DFT results

rev-vdW-DF2 gives P substituting for one Ir atom in the outermost plane of stepped Ir(211) a P z-coordinate relative to the top atoms of the clean slab (positive towards vacuum) of -0.17 angstrom, a distance of P from the ideal lattice position of 0.21 angstrom, a closest phosphorus–iridium contact distance of 2.47 angstrom, a Bader charge on P of 0.04 e and a maximum host-atom displacement of 0.11 angstrom.
rev-vdW-DF2 predicts that P substituting for one Si atom at a depth of 4.1 Å in Si-terminated NbSi<sub>2</sub>(10-12) has a P z-coordinate relative to the top atoms of the clean slab (positive towards vacuum) of -4.16 angstrom, a distance of P from the ideal lattice position of 0.03 angstrom, a closest phosphorus–niobium contact distance of 2.52 angstrom, a closest phosphorus–silicon contact distance of 2.61 angstrom, a Bader charge on P of -0.92 e and a maximum host-atom displacement of 0.09 angstrom.
rev-vdW-DF2 predicts that P in place of one Si atom 5.1 Å below the Si/Ti-terminated Ti5Si3(0001) surface has a P z-coordinate relative to the top atoms of the clean slab (positive towards vacuum) of -5.16 angstrom, a distance of P from the ideal lattice position of 0.06 angstrom, a closest phosphorus–titanium contact distance of 2.52 angstrom, a closest phosphorus–silicon contact distance of 3.06 angstrom, a Bader charge on P of -1.73 e and a maximum host-atom displacement of 0.07 angstrom.
rev-vdW-DF2 predicts that one substitutional phosphorus atom on the titanium sublattice 4.6 Å beneath the Si/Ti-terminated (131) facet of TiSi<sub>2</sub> in the C54 structure (crystal axes a, b, c in order of increasing length) has a P z-coordinate relative to the top atoms of the clean slab (positive towards vacuum) of -4.39 angstrom, a distance of P from the ideal lattice position of 0.73 angstrom, a closest phosphorus–silicon contact distance of 2.23 angstrom, a Bader charge on P of -1.14 e and a maximum host-atom displacement of 0.27 angstrom.
rev-vdW-DF2 predicts that a single P-for-Ni substitution 1.6 Å under the mixed Ni–Si termination of NiSi(010) (lattice parameters b < a < c, P moves off the lattice site on relaxation) (remark: a host atom moved far off its site; metastable, as the impurity lies over 1 eV lower away from the site) has a P z-coordinate relative to the top atoms of the clean slab (positive towards vacuum) of -0.35 angstrom, a distance of P from the ideal lattice position of 1.45 angstrom, a closest phosphorus–silicon contact distance of 2.24 angstrom, a closest phosphorus–nickel contact distance of 2.25 angstrom, a Bader charge on P of -0.92 e and a maximum host-atom displacement of 1.22 angstrom.
rev-vdW-DF2 gives substitutional P at a site 0.7 Å below the Mo(111) surface a P z-coordinate relative to the top atoms of the clean slab (positive towards vacuum) of -0.78 angstrom, a distance of P from the ideal lattice position of 0.05 angstrom, a closest phosphorus–molybdenum contact distance of 2.56 angstrom, a Bader charge on P of -0.95 e and a maximum host-atom displacement of 0.07 angstrom.
rev-vdW-DF2 predicts that substitutional P at a site 4.0 Å below the Rh(110) surface has a P z-coordinate relative to the top atoms of the clean slab (positive towards vacuum) of -4.15 angstrom, a distance of P from the ideal lattice position of 0.22 angstrom, a closest phosphorus–rhodium contact distance of 2.47 angstrom, a Bader charge on P of 0.04 e and a maximum host-atom displacement of 0.07 angstrom.
rev-vdW-DF2 gives the P_Ir defect 4.4 Å beneath the Al/Ir-terminated (110) surface of IrAl a P z-coordinate relative to the top atoms of the clean slab (positive towards vacuum) of -4.01 angstrom, a distance of P from the ideal lattice position of 0.49 angstrom, a closest phosphorus–aluminum contact distance of 2.45 angstrom, a closest phosphorus–iridium contact distance of 2.64 angstrom, a Bader charge on P of -0.95 e and a maximum host-atom displacement of 0.28 angstrom.